silver indium telluride (Ag2InTe3) in Cc, No. 9 was studied in r²SCAN+rVV10, where its E_form equals -0.18 eV/atom. inverse Heusler Fe2CoAl was studied in r2SCAN, where its E_form equals -0.22 eV/atom. ZrCr5P3 in P21/m was studied in r2SCAN, where its E_form equals -0.61 eV/atom. Within r2SCAN, cerium rhodium germanide (CeRhGe3) in I4mm, No. 107 is found to have an E_form of -0.76 eV/atom.